DFT results

1. CaAgCuSi2 in I-4m2, at 4.5 GPa: r²SCAN+SOC atomic volume 16.8 Å³/atom
2. PbCd5Te5S in R3, No. 146: LDA (remark: doubtful: it includes the strain energy of another functional's geometry) ΔHf -0.32 eV atom⁻¹
3. BaAgCuSi in R3m, No. 160: HSE mean density of states in a window of roughly ±0.2 eV centred on EF 0.292 states/eV per atom, mean carrier speed at the Fermi energy 7.188 10⁵ m/s
4. MgCd2S2Se in I-4m2, No. 119, +0.8% biaxial strain in the (001) plane: r²SCAN0 calculated minimum vertical band gap 3.351 eV